delafossite CuRhO2 [R-3m], temperature: 300
functional: Boltzmann equation in the hybrid HSE06
average lattice thermal conductivity at 300 K (HSE06): 112.2 W m-1 K-1
κL along the lowest-κ direction at 300 K (HSE06, BTE): 100.79 W m-1 K-1
κL,max/κL,min at 300 K (HSE06, BTE): 1.17
mean ratio of phonon linewidth to phonon frequency at 300 K from the Boltzmann equation with HSE06 force constants: 0.35 %
coherence (tunnelling) conductivity normalised to total κL at 300 K (HSE06 + BTE): 0.07 %

Mg2Pt3O8 [R-3m], temperature: 300
functional: Boltzmann equation in PET-MAD, on a structure that the potential relaxed and DFT didn't
direction-averaged lattice thermal conductivity at 300 K from the phonon BTE with a machine-learning interatomic potential: 18.74 W m-1 K-1
κL along the highest-κL direction (BTE, MLIP, 300 K): 23.22 W m-1 K-1
MLIP-BTE phonon thermal conductivity at 300 K, minimised over all directions: 9.77 W m-1 K-1
ratio of κL along the most conductive direction to that along the least conductive at 300 K (Boltzmann transport, ML interatomic potential): 2.38
Tr(κL)/3 of the isotope-pure crystal at 300 K from the phonon Boltzmann equation with an ML interatomic potential: 18.88 W m-1 K-1
mean frequency-normalised phonon linewidth at 300 K from MLIP-based Boltzmann transport: 1.63 %

AcZrNbO6 [P21/c]
functional: PBE0
calculated minimum direct band gap: 5.74 eV
calculated electronic band gap Eg with SOC included: 5.65 eV
ρ: 6.73 g cm⁻³
decomposition energy ΔEd (compound minus competing phases): 25 meV atom⁻¹

rock-salt CdS [Fm-3m]
functional: HSE06
static dielectric constant κ: 33
measured: CdS (hexagonal, P63mc): static permittivity = 8.9 (single crystal)

Sc3NiAl3Ge2 [P-62m], spin-orbit: if heavy
functional: r²SCAN
r2SCAN resistivity of a square wire of width 8 nm at 300 K, including any spin-orbit correction: 45.8 micro-ohm cm

RbKMgSb [P4/nmm]
functional: r²SCAN
average volume per atom: 43 Å³/atom

VReS4 [Pmma]
functional: r2SCAN+rVV10
ρ: 5.84 g cm⁻³
decomposition energy ΔEd (compound minus competing phases): -50 meV atom⁻¹
crystal binding energy relative to isolated atoms: 5.12 eV per atom

Hf2CPo [P6_3/mmc]
functional: PBEsol
net magnetization: 0.0 μ_B/atom

VTcN4H4 [Pbcm], (001) face
functional: r2SCAN+rVV10
ionization potential: 2.8 eV

Ge4Te5 [P-3m1], spin-orbit: if heavy
functional: Eliashberg theory (on r2SCAN's linear response, with PBEsol's spin-orbit correction)
isotropic Eliashberg Tc: 3.1 K
superconducting transition temperature from anisotropic Eliashberg theory in r2SCAN, including any correction for spin-orbit coupling: 4.3 K
λe-ph: 0.81
α²F-weighted log-average phonon energy from r2SCAN, including any correction for SOC: 7.3 meV
Sommerfeld constant from r2SCAN with any spin-orbit coupling correction included: 14.79 mJ/(mol K²)
intrinsic London penetration depth from r²SCAN, with any correction for spin-orbit coupling: 97 nm

AlHSe [P42/mmc]
functional: r²SCAN
r2SCAN high-frequency relative permittivity: 6.43

Sc3Se4 [Cmmm]
functional: r2SCAN+rVV10
shear modulus G: 48 GPa
modulus of elasticity in tension: 116 GPa